DFT results

## SiO2 on (001) silicon under 1.5% in-plane biaxial compression, Si atom (bonded to 3 O at 1.61 to 1.64 Å and 1 Si at 2.39 Å; 1.2 Å from the defect's centre; 3.3 Å into the amorphous SiO2 from the interface) at an O vacancy (charge 0; 2.7 Å into the amorphous SiO2 from the interface) in a stack
r2SCAN ΔSCF on HSE06 geometries results
remark: atoms' shifts narrowly missed their lab check; one small model of the interface; the frozen core made Si's shifts 12% too large in test molecules; includes this model's interface dipole
Si 2p core-level shift relative to the mean binding energy inside defect-free Si: 3.20 eV